We ran SevenNet-l3i5 (machine-learned potential) on Ge₃Si₂Sn [Imm2] (remark: without LO-TO splitting) and found that its highest Γ-point phonon frequency is 343 cm⁻¹.
When ordered PbS₀.₈Te₀.₂ [I4/m] is calculated with PET-OMat-S (machine-learned potential) (remark: without LO-TO splitting), the highest Γ-point phonon frequency is 198 cm⁻¹.
We ran PW91 on BaSbBr [Fdd2] (remark: without LO-TO splitting) and found that its highest Γ-point phonon frequency is 106 cm⁻¹.
We ran DFT (PBEsol) on In2AlAs2Sb [P3m1] (remark: without LO-TO splitting) and found that its highest Γ-point phonon frequency is 306 cm⁻¹.
When ordered GaP₀.₈As₀.₂ [R3m] is calculated with MACE-MPA-0 (machine-learned potential) (remark: without LO-TO splitting), the highest Γ-point phonon frequency is 360 cm⁻¹.
When MnNb [Cmmm] is calculated with DFT (PBE) (remark: without LO-TO splitting), the highest Γ-point phonon frequency is 267 cm⁻¹.
We ran SevenNet-l3i5 (machine-learned potential) on In2Ga2AlAs5 [Cm] (remark: without LO-TO splitting) and found that its highest Γ-point phonon frequency is 326 cm⁻¹.
When ordered Ga₀.₆Al₀.₄P₀.₈As₀.₂ [Imm2] is calculated with SevenNet-l3i5 (machine-learned potential) (remark: without LO-TO splitting), the highest Γ-point phonon frequency is 399 cm⁻¹.